First-principles data

O-site C near the a-Al2O3/a-InGa3Zn2O8 interface (in the amorphous InGa3Zn2O8, 1.8 Å away from interface 1) was studied in TASK (remark: one site in one model; the glass itself may hold the carrier; includes a wider rearrangement of the stack; an unsure charge correction; its depth differs with its charge; the same calculation in HSE06 missed its lab check), where its (+6/+2) charge transition level above the VBM of amorphous InGa3Zn2O8 equals 2.54 eV.

Within DFT (r2SCAN), O interstitial near the amorphous HfO2/amorphous InGa3Zn2O8 interface (0.2 Å from interface 1 inside amorphous InGa3Zn2O8, coordinated by 1 Hf + 1 O + 1 Zn in the 0 charge state and by 1 Hf + 1 In + 1 Zn in the -2 state) (remark: one site in one model; a metastable level in HSE06; the glass itself may hold the carrier; includes a wider rearrangement of the stack; the defect moves or rebonds away from this site; not converged with the cell's size; its depth differs with its charge; the same calculation in HSE06 missed its lab check) is found to have a (-1/-2) charge transition level above the VBM of amorphous InGa3Zn2O8 of 0.91 eV.